When HfHgS2 (space group P3m1) is calculated with HSE06 (remark: doubtful: it includes the strain energy of another functional's geometry), the formation energy is -1.3 eV/atom.

We ran SevenNet-0 (machine-learned potential) on Cr$_{7}$Ir (space group No. 139) and found that its formation energy is -0.1 eV/atom.

When Cd$_{4}$HgS$_{3}$Se$_{2}$ (space group No. 44) is calculated with LDA, the formation energy is -0.5 eV/atom.

When Ba$_{2}$CaSe$_{6}$Ta (space group No. 12) is calculated with GGA-PBEsol, the formation energy is -1.4 eV/atom.